First-principles data

With B2GP-PLYP-D3(BJ)//ωB97X-D3(BJ), we obtain for the GaCl(OCH<sub>2</sub>CF<sub>3</sub>) + Cl⁻ channel of DEA to gaseous GaCl<sub>2</sub>(OCH<sub>2</sub>CF<sub>3</sub>) (remark: not checked against measurements) an E<sub>th</sub> (thermochemical, 0 K) of 0.68 eV.
With ωB97M-V//ωB97X-D3(BJ), we obtain for the gas-phase dissociative electron attachment e⁻ + IMe → C5H7N2⁻ (SMILES [CH2]n1[c-][n+](C)cc1) + H (parent molecule: 1,3-dimethylimidazol-2-ylidene) (remark: not checked against measurements) an E<sub>th</sub> (thermochemical, 0 K) of 3.71 eV.
Calculations on ion-pair production in the gas phase (e + IrF<sub>3</sub>Cl → IrF<sub>3</sub>⁺ + Cl⁻ + e) with B2GP-PLYP-D3(BJ)//ωB97X-D3(BJ) (remark: not checked against measurements; includes a large, rough spin-orbit shift; a ground state's spin is unsure) yield an E<sub>th</sub> (thermochemical, 0 K) of 10.12 eV.
With B2GP-PLYP-D3(BJ)//ωB97X-D3(BJ), we obtain for the gas-phase dissociative electron attachment e⁻ + TaCl3Br → TaCl3 + Br⁻ (remark: not checked against measurements; a ground state's spin is unsure) an E<sub>th</sub> (thermochemical, 0 K) of 0.55 eV.
Calculations on the gas-phase ion-pair formation e⁻ + RuCpMe(CO)2 → RuCp(CO)2⁺ + CH3⁻ + e⁻ with B2GP-PLYP-D3(BJ)//ωB97X-D3(BJ) (remark: not checked against measurements) yield an E<sub>th</sub> (thermochemical, 0 K) of 9.36 eV.
With r2SCAN-D4//ωB97X-D3(BJ), we obtain for the gas-phase dissociative electron attachment e⁻ + MoCl(OEt) → Mo(OEt)⁻ + Cl (remark: not checked against measurements) an E<sub>th</sub> (thermochemical, 0 K) of 3.84 eV.
With ωB97M-V//ωB97X-D3(BJ), we obtain for the gas-phase dissociative ionization e⁻ + Hf(MeCp)2Me(OMe) → Hf(MeCp)Me(OMe)⁺ + MeCp + 2 e⁻ (remark: not checked against measurements) an E<sub>th</sub> (thermochemical, 0 K) of 9.83 eV.
Calculations on the MoH + Cl⁻ channel of DEA to gaseous MoHCl with B2GP-PLYP-D3(BJ)//ωB97X-D3(BJ) (remark: not checked against measurements) yield an E<sub>th</sub> (thermochemical, 0 K) of 0.41 eV.
With PBE0-D3(BJ)//ωB97X-D3(BJ), we obtain for the gas-phase dissociative electron attachment e⁻ + AlH(NMe2) → Al(NMe2) + H⁻ (remark: not checked against measurements) an E<sub>th</sub> (thermochemical, 0 K) of 1.21 eV.
With r2SCAN-D4//ωB97X-D3(BJ), we obtain for the gas-phase dissociative ionization e⁻ + SnH3(iPr) → SnH2(iPr) + H⁺ + 2 e⁻ (remark: not checked against measurements) an E<sub>th</sub> (thermochemical, 0 K) of 16.69 eV.
With CCSD(T)//ωB97X-D3(BJ), we obtain for the gas-phase dissociative ionization e⁻ + dmbd → CH3C(CH2)C(CH2)2 + H⁺ + 2 e⁻ (parent molecule: 2,3-dimethyl-1,3-butadiene) an E<sub>th</sub> (thermochemical, 0 K) of 17.46 eV.
Calculations on the gas-phase dissociative ionization e⁻ + Sn(CH2tBu)Cl3 → Sn(CH2tBu)Cl2 + Cl⁺ + 2 e⁻ with ωB97M-V//ωB97X-D3(BJ) (remark: not checked against measurements) yield an E<sub>th</sub> (thermochemical, 0 K) of 16.76 eV.